Compound & Symmetry & Functional & Bulk modulus [GPa] \\
\hline
RhFe2Ta & I4/mmm, No. 139 & MACE-MPA-0 (machine-learned potential) & 180 \\
GaCu2BS4 & I-42m, No. 121 & PBEsol & 106 \\
Li2SiSSe2 & Imm2, No. 44 & LC-ωPBE & 41 \\
PdV2N & R-3m, No. 166 & PET-OMat-S (machine-learned potential) & 195 \\
Zn3CdMg2S6 & P3m1, No. 156 & MACE-MPA-0+D3(BJ) (machine-learned potential) & 66 \\
Ga5P3As2 & R3m & PET-MAD-S 1.6 (machine-learned potential) & 72 \\
NiRhLa2B2N2 & P-4m2, No. 115 & SevenNet-0 (machine-learned potential) & 164 \\
W3Nb & P42/mmc, No. 131 & HSE06 & 289 \\
Sr2CaB2O6 & C2/m & PBEsol & 98 \\
GaCuPdBa & R3m, No. 160 & PET-OMAD-S (machine-learned potential) & 54 \\
SnAlAg & F-43m, No. 216 & HSE06 & 68 \\
Zr2Ru3Si & P-3m1, No. 164 & PBEsol & 222 \\
IrLuSi3 & I4mm, No. 107 & PBEsol & 143 \\
InTl3K2I6 & C2, No. 5 & PET-OMAD-S (machine-learned potential) & 15 \\
Fe6AlGaSi4 & I4/mmm & HSE06 & 259 \\
TaAg3Se4 & P-43m, No. 215 & PET-OMat-S (machine-learned potential) & 20 \\